## rhombohedral boron carbide, nitrogen substitutional on carbon (N_C) (2-fold site), substituted fraction x = 1/12
DFT (r2SCAN) results
total spin moment ms of the cell: 1 μB
maximum site-projected spin moment: 0.373 μB

## trigonal ordered In0.5Ga0.5S0.75Se0.25 (No. 156), bromine substitutional on sulfur (Br_S) (site 3 of 3), substituted fraction x = 1/12
hybrid DFT (HSE06) results
remark: doubtful
total spin moment ms of the cell: 0.000 μB
maximum site-projected spin moment: 0.000 μB

## LiNbO3-type lithium tantalate, nitrogen substitutional on oxygen (N_O), N doping level: 4.17%
DFT (PBE) results
total spin moment ms of the cell: 1 μB
maximum site-projected spin moment: 0.752 μB

## Co2FeSi (Fm-3m), In substituting for Si, 1 in 8
DFT-LDA results
total spin moment ms of the cell: 40.07 μB
maximum site-projected spin moment: 2.597 μB